Simulation summary

- diffusion of the pair of substitutional S and a vacancy on Al sites along the Σ5 (310)[001] symmetric tilt grain boundary in CsCl-type RhAl: DFT (PBEsol) (remark: not checked against measurements) segregation energy from the same defect in bulk RhAl (negative if bound) -2.34 eV